| Compound | Space group | System | Functional | Result |
|---|---|---|---|---|
| Ta4Ti2ZrHfGe4 | No. 38 | - | HSE06 | near-Fermi-level density of states (DOS, window half-width ≈ 0.4 eV) 0.398 states/eV per atom |
| La2Cr4SiGe3C2 | I4mm | - | rev-vdW-DF2 | near-Fermi-level density of states (DOS, window half-width ≈ 0.4 eV) 0.721 states/eV per atom; degree of spin polarisation around E_F 4.40 %; max. atomic spin moment m_s 1.247 Bohr magnetons |
| ZrRuSb | F-43m | - | vdW-DF2 | near-Fermi-level density of states (DOS, window half-width ≈ 0.4 eV) 1.175 states/eV per atom; largest normal-mode wavenumber at the simulation cell's Brillouin-zone center 181.8 1/cm |
| YTa3Al8 | R3m | on the lattice of YZr3Al8 | LDA | near-Fermi-level density of states (DOS, window half-width ≈ 0.4 eV) 0.500 states/eV per atom |
| MoSi5C6 | P3m1 | - | PBEsol | near-Fermi-level density of states (DOS, window half-width ≈ 0.4 eV) 0.184 states/eV per atom; Hill-averaged shear modulus G_H 151.1 GPa; VRH-averaged elastic modulus E 369.9 GPa; C11 455.3 GPa; C12 125.0 GPa; C13 85.20 GPa |
| Bi3Ga4Sb | No. 215 | - | WC | near-Fermi-level density of states (DOS, window half-width ≈ 0.4 eV) 0.093 states/eV per atom |
| Al3NiTa2 | No. 194 | at 10 GPa | SOGGA | near-Fermi-level density of states (DOS, window half-width ≈ 0.4 eV) 0.417 states/eV per atom |
| Zn4Cu6VTa | No. 139 | at 10 GPa | r2SCAN+SOC | near-Fermi-level density of states (DOS, window half-width ≈ 0.4 eV) 0.450 states/eV per atom |
| Sn2Zn4CdMg5 | No. 139 | (001) biaxial strain, ε_∥ = +2.4%, ε_⊥ = 0 | r2SCAN | near-Fermi-level density of states (DOS, window half-width ≈ 0.4 eV) 0.337 states/eV per atom |
| Mg4IrCu | I422 | - | AM05 | near-Fermi-level density of states (DOS, window half-width ≈ 0.4 eV) 0.295 states/eV per atom |
| AuNbHf2 | No. 123 | - | MS1 | near-Fermi-level density of states (DOS, window half-width ≈ 0.4 eV) 0.967 states/eV per atom |
| In4Sr3BaN4 | No. 107 | - | SG4 | near-Fermi-level density of states (DOS, window half-width ≈ 0.4 eV) 0.205 states/eV per atom; E_mix (ref. SrInN and BaInN, both P4/nmm) 13.01 meV atom⁻¹ |
| Cu2Au3 | No. 12 | - | r2SCAN | near-Fermi-level density of states (DOS, window half-width ≈ 0.4 eV) 0.274 states/eV per atom |
| Mo2SSe3 | C2/m | - | rVV10 | near-Fermi-level density of states (DOS, window half-width ≈ 0.4 eV) 0.555 states/eV per atom |
| YHfIr2 | P4/mmm | - | LDA | near-Fermi-level density of states (DOS, window half-width ≈ 0.4 eV) 0.666 states/eV per atom |
| LiAuCa | No. 8 | - | HSE06 | near-Fermi-level density of states (DOS, window half-width ≈ 0.4 eV) 0.400 states/eV per atom |
| In4Au4Sc2YLa | No. 12 | - | r2SCAN+SOC | near-Fermi-level density of states (DOS, window half-width ≈ 0.4 eV) 0.537 states/eV per atom |
| Cu2ZnSnSe4 | P-42m | - | PBEsol | near-Fermi-level density of states (DOS, window half-width ≈ 0.4 eV) 0.198 states/eV per atom; largest normal-mode wavenumber at the simulation cell's Brillouin-zone center 220.5 1/cm |
| AuRh2La2 | No. 10 | - | HISS | near-Fermi-level density of states (DOS, window half-width ≈ 0.4 eV) 0.431 states/eV per atom |
| Heusler AlRu2Ti | No. 225 | - | AM05 | near-Fermi-level density of states (DOS, window half-width ≈ 0.4 eV) 0.829 states/eV per atom |
| V2W2Ge3Si5 | No. 99 | - | WC | near-Fermi-level density of states (DOS, window half-width ≈ 0.4 eV) 0.329 states/eV per atom |
| Al2ZrSr2BaO9 | No. 164 | - | HSE06 | near-Fermi-level density of states (DOS, window half-width ≈ 0.4 eV) 0.454 states/eV per atom |
| WTa3O6 | No. 146 | - | MGGAC | near-Fermi-level density of states (DOS, window half-width ≈ 0.4 eV) 0.521 states/eV per atom |
| Zn2AgAu3 | No. 123 | - | LAK | near-Fermi-level density of states (DOS, window half-width ≈ 0.4 eV) 0.238 states/eV per atom |
| Fe3YLa2Si6 | No. 12 | - | r2SCAN+SOC | near-Fermi-level density of states (DOS, window half-width ≈ 0.4 eV) 0.703 states/eV per atom |
| In4PN2Sb | Pm | - | r2SCAN | near-Fermi-level density of states (DOS, window half-width ≈ 0.4 eV) 0.143 states/eV per atom; largest normal-mode wavenumber at the simulation cell's Brillouin-zone center 495.6 1/cm; E_mix (ref. In4N3Sb and In4P3Sb, both Pmm2) 29.54 meV atom⁻¹ |
| Sr2GeTe5 | No. 8 | - | optB88-vdW | near-Fermi-level density of states (DOS, window half-width ≈ 0.4 eV) 0.204 states/eV per atom |
| MgLaY | I4mm | +1.12% shear strain between [110] and [001] | OFR2 | near-Fermi-level density of states (DOS, window half-width ≈ 0.4 eV) 1.242 states/eV per atom |
| Al2AgCuO4 | No. 82 | - | vdW-DF2 | near-Fermi-level density of states (DOS, window half-width ≈ 0.4 eV) 0.559 states/eV per atom |
| TiZrSi2 | No. 38 | - | r2SCAN | near-Fermi-level density of states (DOS, window half-width ≈ 0.4 eV) 0.393 states/eV per atom; largest normal-mode wavenumber at the simulation cell's Brillouin-zone center 456.9 1/cm; E_mix (ref. ZrSi and TiSi, both Cmcm) 41.38 meV atom⁻¹ |
| Hf8Co2MgAg | I4/mmm | - | optPBE-vdW | near-Fermi-level density of states (DOS, window half-width ≈ 0.4 eV) 0.712 states/eV per atom; degree of spin polarisation around E_F -5.20 %; max. atomic spin moment m_s 0.631 Bohr magnetons; E_mix (ref. Hf4CoAg and Hf4CoMg, both P4/mmm) 2.149 meV atom⁻¹ |
| HfBaP2 | No. 12 | - | r2SCAN | near-Fermi-level density of states (DOS, window half-width ≈ 0.4 eV) 0.153 states/eV per atom; largest normal-mode wavenumber at the simulation cell's Brillouin-zone center 321.0 1/cm |